Calculations on the 96 O atoms in InGaZnO4 quenched into the amorphous state at 3 K ps⁻¹ (defect-free, melt-quenched sample 3) with r2SCAN (remark: not checked against measurements; a learned potential made the glass) yield an average initial-state O 1s binding energy shift of the 6 atoms bonded to 2 Ga and 1 Zn, relative to the average over all O atoms of 0.04 eV, an average initial-state O 1s binding energy shift of the 3 atoms bonded to 2 Ga and 2 Zn, relative to the average over all O atoms of 0.02 eV, an average initial-state O 1s binding energy shift of the 5 atoms bonded to 2 In and 1 Ga, relative to the average over all O atoms of -0.18 eV, an average initial-state O 1s binding energy shift of the 3 atoms bonded to 2 In and 2 Ga, relative to the average over all O atoms of 0.16 eV, a mean initial-state O 1s BE shift from the all-site mean for the 9 sites with 2 In, 1 Ga and 1 Zn nearest neighbours of 0.16 eV and an average initial-state O 1s binding energy shift of the 5 atoms bonded to 2 In and 1 Zn, relative to the average over all O atoms of -0.30 eV. Calculations on RuF5 on Al-terminated RuAl(100) with optB88-vdW//rev-vdW-DF2 (remark: the same calculation in rev-vdW-DF2 missed its lab check) yield an adsorption energy E_ads (negative = bound) of -9.20 eV and an energy of formation from Ru(s), HF(g) and H2(g) of -5.19 eV. Calculations on the (B_Si + C_O) complex in α-quartz silicon(IV) oxide (charge 0, spin 1/2, about C1 symmetry, nucleus: O with 1 C at 1.38 Å and 1 Si at 1.63 Å, 1.38 Å from the atom with the most spin) with HSE06 yield a principal component of A(¹⁷O) with the smallest absolute value of 5.13 MHz, a principal component of A(¹⁷O) with the second-largest magnitude of 6.00 MHz, an oxygen-17 hyperfine interaction tensor eigenvalue farthest from zero of -58.9 MHz and a core-polarization contribution to the ¹⁷O isotropic hyperfine coupling constant of 16.4 MHz. With optB88-vdW//rev-vdW-DF2, we obtain for the reaction CH3CHCHC* → CH2CHCHC* + H* on N/Ti-terminated TiN(100) (remark: the same calculation in rev-vdW-DF2 missed its lab check) an activation energy (E_a) relative to the adsorbed reactant state of 1.24 eV.